Computed values

Compound & Space group & Case & Theory & Remark & Result \\
\hline
TlInCd₂F₄Cl₂ & I4mm, No. 107 & external pressure of 1 GPa & r2SCAN+SOC & - & calculated band gap E_g 1.79 eV \\
RbAgPtF₆ & P312, No. 149 & - & rev-vdW-DF2 & doubtful & electron effective mass 5.05 m₀ \\
AuPt₂Sn & P4/mmm, No. 123 & - & optB88-vdW & - & V/N 17.7 Å³/atom \\
TaFePtPd & I-4m2 & - & PET-OMat-S (machine-learned potential) & - & E_form -0.37 eV per atom \\
GaAl3Sb3As & Pmm2 & - & optB88-vdW & - & E_form -0.31 eV per atom \\
BaCdCu₂P₂ & P3̄m1, No. 164 & - & PET-OMat-S (machine-learned potential) & - & c44 19.22 GPa; ν_H 0.352; speed of sound (longitudinal, polycrystalline) 4.029 km/s; polycrystalline shear wave velocity 1.924 km/s; Debye characteristic temperature from elastic data 238.3 K \\
Ag₂PbSe₂Te & Cmc2₁, No. 36 & - & DFT (r2SCAN) & - & mass density 6.373 g cm⁻³; mean distance to the closest neighbouring atom 2.662 Å; cell length a 13.14 Å; b 7.661 Å; length of lattice vector c 7.336 Å; ⟨d_NN⟩ (Pb site, 4-fold coordination) 2.796 Å \\
Ti₄Ga₂CN & P3̄m1, No. 164 & - & PET-MAD-S 1.6 (machine-learned potential) & - & G_Hill 110.9 GPa; Hill-averaged Young's modulus 261.7 GPa; c11 269.5 GPa; c12 59.12 GPa; c13 72.62 GPa; c33 278.8 GPa \\
Y₃Zr₂TiN₆ & C2/m, No. 12 & - & DFT (r2SCAN) & - & mass density 6.321 g cm⁻³; mean distance to the closest neighbouring atom 2.284 Å; cell length a 5.694 Å; b 9.858 Å; length of lattice vector c 5.761 Å; cell angle beta (conventional cell) 109.2 deg \\
Mg2SiO4 & P-3m1 & +3% biaxial strain in the (0001) plane & DFT (r2SCAN) & - & energy difference ΔE with respect to the unstrained lattice 13.28 meV per atom; half-trace of the in-plane stress tensor (compression negative) 6.420 GPa \\
TaNbPd & P4/nmm, No. 129 & - & AM05 & - & V/N 16.5 Å³/atom \\
manganese aluminum germanide & I4mm, No. 107 & same cell size and shape as MnAlSi & HISS & - & calculated min. direct gap 2.869 eV \\